DFT results

With r2SCAN+rVV10, we obtain for LaCo2Zn5 (010) in #71 (thickness t = 7.2 Å) a surface energy per unit area of 1.52 J/m2. With SG4, we obtain for Pd8Al (001) in #139 (thickness t = 5.8 Å) (remark: doubtful: it includes the strain energy of another functional's geometry) a surface energy per unit area of 1.98 J/m2. With BLYP, we obtain for a (311)-oriented surface of platinum digermanide (PtGe2) in #225 (thickness t = 9.0 Å) (remark: doubtful: it includes the strain energy of another functional's geometry) a surface energy per unit area of 0.33 J/m2. Calculations on Hf2Ta2C3 (001) in #12 (thickness t = 5.3 Å) with r2SCAN+SOC yield a surface energy per unit area of 2.61 J/m2. With r2SCAN+D3(BJ)-ATM+SOC, we obtain for BaCaIrGa (11-20) in #160 (thickness t = 6.5 Å) (remark: doubtful: it includes the strain energy of another functional's geometry) a surface energy per unit area of 0.80 J/m2. With LDA, we obtain for InGaAsSb (010) in #8 (thickness t = 8.6 Å) (remark: doubtful: it includes the strain energy of another functional's geometry) a surface energy per unit area of 0.56 J/m2. Calculations on the (001) surface of SrRh2As2 in P21/c (4.2 Å film) with MACE-MPA-0 (machine-learned potential) yield a surface energy per unit area of 0.67 J/m2. With PBEsol, we obtain for a (010)-oriented surface of dinickel silicide (Ni2Si) in #59 (thickness t = 5.6 Å) a surface energy per unit area of 2.18 J/m2. Calculations on MoRu (100) in #5 (thickness t = 14.0 Å) with PBEsol yield a surface energy per unit area of 3.08 J/m2. Calculations on orthorhombic barium metasilicate (001) (thickness t = 12.4 Å) with PBEsol yield a surface energy per unit area of 0.43 J/m2. With PBEsol, we obtain for Sc6ZnAl5 (010) in #65 (thickness t = 7.1 Å) a surface energy per unit area of 1.52 J/m2. Calculations on the (101) surface of La5Ga4Al in P4/mmm (7.3 Å film) with HSE06 (remark: doubtful: it includes the strain energy of another functional's geometry) yield a surface energy per unit area of 1.02 J/m2. With PET-OMat-S (machine-learned potential), we obtain for the (010) surface of Fe2Co2Al7 in C2/m (7.4 Å film) a surface energy per unit area of 1.97 J/m2. Calculations on the (10-10) surface of MgLaAu2Zn2 in P-3m1 (3.9 Å film) with AM05 (remark: doubtful: it includes the strain energy of another functional's geometry) yield a surface energy per unit area of 1.44 J/m2. Calculations on NbWMo4 (100) in #35 (thickness t = 4.7 Å) with r2SCAN yield a surface energy per unit area of 3.49 J/m2. With PET-OMat-S (machine-learned potential), we obtain for PtSbSe (010) in #31 (thickness t = 10.3 Å) a surface energy per unit area of 1.07 J/m2. With HISS, we obtain for the (11-20) surface of Mg2CdHgTe4 in P3m1 (9.2 Å film) (remark: doubtful: it includes the strain energy of another functional's geometry) a surface energy per unit area of 0.26 J/m2. Calculations on a (010)-oriented surface of aluminium niobate (AlNbO4) in #15 (thickness t = 15.1 Å) with SOGGA (remark: doubtful: it includes the strain energy of another functional's geometry) yield a surface energy per unit area of 1.72 J/m2. With SevenNet-0 (machine-learned potential), we obtain for the (010) surface of In2O3 in Pbcn (8.3 Å film) a surface energy per unit area of 1.12 J/m2. Calculations on the (100) surface of MnPdNiGa in I-4m2 (9.5 Å film) with PBEsol yield a surface energy per unit area of 1.89 J/m2. Calculations on RuNiCuAl2 (110) in #107 (thickness t = 4.2 Å) with PET-OMat-S (machine-learned potential) yield a surface energy per unit area of 1.81 J/m2. With HSE06, we obtain for NbNi2Al5 (100) in #139 (thickness t = 3.9 Å) (remark: doubtful: it includes the strain energy of another functional's geometry) a surface energy per unit area of 1.92 J/m2. Calculations on Sr5AgZn4 (110) in #123 (thickness t = 5.4 Å) with PET-OMAD-S (machine-learned potential) yield a surface energy per unit area of 0.42 J/m2. Calculations on La2NSeF (110) in #12 (thickness t = 11.4 Å) with PBEsol yield a surface energy per unit area of 0.88 J/m2. Calculations on a (100)-oriented surface of silver antimony sulfide (AgSbS2) in #99 (thickness t = 11.0 Å) with MS2 (remark: doubtful: it includes the strain energy of another functional's geometry) yield a surface energy per unit area of 0.10 J/m2. Calculations on the (100) surface of AgInSe2 in Pna21 (7.3 Å film) with PBEsol yield a surface energy per unit area of 0.28 J/m2. Calculations on HfTi4C2N3 (110) in #107 (thickness t = 8.6 Å) with SevenNet-l3i5 (machine-learned potential) yield a surface energy per unit area of 1.55 J/m2. Calculations on LaRhSb2 (100) in #129 (thickness t = 13.1 Å) with r2SCAN yield a surface energy per unit area of 0.78 J/m2. With PBEsol, we obtain for the (001) surface of Ir8Al in I4/mmm (7.7 Å film) a surface energy per unit area of 3.06 J/m2. Calculations on Fe5Co4Ge (100) in #12 (thickness t = 23.0 Å) with PBEsol yield a surface energy per unit area of 3.08 J/m2. Calculations on HfTa2Nb2 (0001) in #166 (thickness t = 9.5 Å) with r2SCAN yield a surface energy per unit area of 2.72 J/m2. Calculations on Ta2NiAl3 (10-10) in #194 (thickness t = 4.4 Å) with LDA (remark: doubtful: it includes the strain energy of another functional's geometry) yield a surface energy per unit area of 2.61 J/m2.